Simulation summary

Task: estimate the HSE06 result for Co on the Ga site in monoclinic gallium oxide (on the Ga site with 6 O neighbours at a mean 2.00 Å, net spin 1 μB at charge +1 and 0 μB at charge 0) (remark: the spin is unsure; such values missed their lab check).
Answer: 0 K emission peak width (FWHM) for capture of a CBM electron by the +1 charge state 0.51 eV

Q: What does HISS give for N on the O site neighboring N on the O site in monoclinic hafnium oxide (P2_1/c) (on the O site with 3 Hf neighbours at a mean 2.08 Å and the O site with 3 Hf neighbours at a mean 2.08 Å, net spin 0 μB at charge 0 and 1 μB at charge -1, in a metastable form at charge -1) (remark: it has rearranged away from the named sites; one charge is never the lowest (negative U); the host also self-traps holes; such values missed their lab check)?
A: The emission bandwidth at 0 K for hole capture by a center of charge -1 is 0.53 eV.

Task: estimate the HISS result for a vacancy on the Ga sublattice neighboring Zn on the Ga site in α-gallium nitride (net spin 2 μB at charge 0 and 3 μB at charge -1, in a metastable form at charge 0) (remark: the same atoms are lower as another defect; may be a broken-symmetry spin state; the spin is unsure; such values missed their lab check).
Answer: emission bandwidth at 0 K for hole capture by a center of charge -1 0.43 eV

Q: What does HISS give for Be on the Al site in alpha-alumina (net spin 1 μB at charge 0 and 0 μB at charge -1) (remark: such values missed their lab check)?
A: The 0 K emission peak width (FWHM) for capture of a CBM electron by the 0 charge state is 0.83 eV.